* CaZrIr6Si4 in P6/mmm, at 6 GPa: GGA-PBE volume 15.8 Å³/atom
* Na3Cl2Br in P-6m2, (0001)-plane biaxial strain: -3%: GGA-PBEsol lowest optical phonon at the zone centre (negative if imaginary) 69.35 cm⁻¹, mean electronic relative permittivity 2.747
* CeZrNi4 in F-43m, ε_[111] = +1%, uniaxial: GGA-PBEsol computed band gap 0.00 eV
* HfTiV2O8 in C222: vdW-DF-cx (remark: doubtful) density of states within about 0.4 eV of the Fermi level 0.425 states/eV per atom, spin polarisation near the Fermi level 89.61 %
* WHfSi2O8 in Imm2, (001)-plane biaxial strain: +1%: r2SCAN meta-GGA longest distance from Hf to its first shell of neighbours 2.185 Å, strain normal to the (001) plane -0.530 %
* CuPt-ordered InGaAs2, (0001)-plane biaxial strain: -1%: GGA-PBE lattice constant a 4.178 Å, lattice constant c 20.84 Å, density 5.287 g/cm³, mean distance to the nearest neighbour 2.528 Å, shortest distance from Ga to its first shell of neighbours 2.481 Å, longest distance from Ga to its first shell of neighbours 2.537 Å
* RbKNb2O6 in P4/mmm, -0.8% uniaxial strain along [001]: TPSS (remark: doubtful) hole mass (harmonic mean over directions) 1.434 m_e
* TaNbO5 in Pm: PET-OMat-S (machine-learned potential) volume 14.3 Å³/atom